DFT-r2SCAN predicts that Nb2ZnIn (space group I4/mmm) has an unscreened Drude plasma frequency ħω_p of 5.14 eV, a smallest principal Drude plasma energy ħω_p of 3.76 eV, a lowest plasmon excitation energy of 15.94 eV, a solar absorptance of an opaque sample of 42 %, a light transmittance τ_v of a 10 nm layer of 25 % and a spectral extent of optical hyperbolicity of 0.00 eV.

DFT-r2SCAN gives AgZn3 (space group P-6m2) an unscreened Drude plasma frequency ħω_p of 8.24 eV, a smallest principal Drude plasma energy ħω_p of 8.18 eV, a lowest plasmon excitation energy of 10.38 eV, a Q_LSP (−ε′/ε″) at 633 nm of 0.62, a solar absorptance of an opaque sample of 22 % and a light transmittance τ_v of a 10 nm layer of 15 %.

DFT-r2SCAN gives Y2NiZn (space group Amm2) an unscreened Drude plasma frequency ħω_p of 3.37 eV, a smallest principal Drude plasma energy ħω_p of 2.87 eV, a lowest plasmon excitation energy of 13.17 eV, a Q_LSP (−ε′/ε″) at 633 nm of 0.35, a solar absorptance of an opaque sample of 38 % and a light transmittance τ_v of a 10 nm layer of 30 %.

DFT-r2SCAN predicts that MgIr2Sn (space group P4/mmm) has an unscreened Drude plasma frequency ħω_p of 5.05 eV, a smallest principal Drude plasma energy ħω_p of 4.29 eV, a lowest plasmon excitation energy of 18.76 eV, a solar absorptance of an opaque sample of 42 %, a light transmittance τ_v of a 10 nm layer of 34 % and a spectral extent of optical hyperbolicity of 0.00 eV.

DFT-r2SCAN gives Sr3Ag4Au2 (space group C2/m) an unscreened Drude plasma frequency ħω_p of 4.72 eV, a smallest principal Drude plasma energy ħω_p of 3.74 eV, a lowest plasmon excitation energy of 7.02 eV, a Q_LSP (−ε′/ε″) at 633 nm of 0.44, a solar absorptance of an opaque sample of 39 % and a light transmittance τ_v of a 10 nm layer of 37 %.

DFT-r2SCAN gives BaIr2B2 (space group I4/mmm) an unscreened Drude plasma frequency ħω_p of 3.24 eV, a smallest principal Drude plasma energy ħω_p of 2.60 eV, a lowest plasmon excitation energy of 12.37 eV, a solar absorptance of an opaque sample of 61 %, a light transmittance τ_v of a 10 nm layer of 40 % and a spectral extent of optical hyperbolicity of 0.00 eV.

DFT-r2SCAN gives Nb2V4W3 (space group P-3m1) an unscreened Drude plasma frequency ħω_p of 6.37 eV, a smallest principal Drude plasma energy ħω_p of 6.13 eV, a lowest plasmon excitation energy of 11.08 eV, a Q_LSP (−ε′/ε″) at 633 nm of 0.05, a solar absorptance of an opaque sample of 35 % and a light transmittance τ_v of a 10 nm layer of 18 %.

DFT-r2SCAN predicts that CaZrRh (space group P4/nmm) has an unscreened Drude plasma frequency ħω_p of 3.04 eV, a smallest principal Drude plasma energy ħω_p of 1.69 eV, a lowest plasmon excitation energy of 11.77 eV, a Q_LSP (−ε′/ε″) at 633 nm of 0.15, a solar absorptance of an opaque sample of 50 % and a light transmittance τ_v of a 10 nm layer of 39 %.